Calculated properties

diffusion of the pair of substitutional Ta and a vacancy on Al sites along the Σ3 (112)[1-10] symmetric tilt grain boundary in L12 Al3Sc
functional: RPBE
remark: not checked against measurements
energy change on moving the defect from bulk Al₃Sc to the boundary (negative if energetically favourable): -1.35 eV

diffusion of the pair of substitutional S and a vacancy on Al sites along the coincidence interface of Al3Sc(111) with Ru(0001), matched at 3:13 surface cells, rotated by 16.1°, Ru strained by 2.7% and 2.7%
functional: PBEsol
remark: the same calculation in r2SCAN missed its lab check; an idealized interface
energy change on moving the defect from bulk Al₃Sc to the boundary (negative if energetically favourable): -0.81 eV

diffusion of the interstitial C along the coincidence interface of Al3Sc(111) with Si-terminated 3C-SiC(111), 4:13 surface unit cells, twist angle 13.9°, in-plane strain in SiC of 4.1% and 4.1%
functional: RPBE
remark: the same calculation in r2SCAN missed its lab check; an idealized interface
energy change on moving the defect from bulk Al₃Sc to the boundary (negative if energetically favourable): -0.60 eV

diffusion of the pair of substitutional P and a vacancy on Al sites along the coincidence interface of Al3Sc(111) with O-terminated α-quartz SiO2(0001), 3:4 surface unit cells, twist angle 30°, in-plane strain in SiO₂ of 1.7% and 1.7%
functional: PBEsol
remark: the same calculation in r2SCAN missed its lab check; an idealized interface; a lower structure may exist
energy change on moving the defect from bulk Al₃Sc to the boundary (negative if energetically favourable): -2.61 eV